Simulation summary

## MoTe2/ZrNCl van der Waals heterostructure
HSE06 with r²SCAN's spin-orbit shift results
calculated band gap of ZrNCl: 2.881 eV
calculated band gap of MoTe2: 1.367 eV

## Ti2CCl2/1L MoS2
r²SCAN+rVV10 with HSE06 band edges results
remark: this method failed a lab check: a barrier's change between two contacts, against spectra
Schottky barrier Φn: 0.562 eV
Schottky barrier Φp: 1.515 eV